Calculated properties

Q: What does hybrid DFT (HSE06) give for W$_2$TaCN$_2$ (Cm, #8)?
A: The E$_f$ is -0.6 eV atom⁻¹.